{"compound": "YBiSe3", "space_group": "R3m", "method": "strained cells' stresses (r2SCAN+rVV10)", "P-wave modulus (AMSET input) [GPa]": 62}
{"compound": "La₈PdAu₄", "space_group": "R3̄m", "method": "PBEsol", "volume per atom [Å3/atom]": 32.2}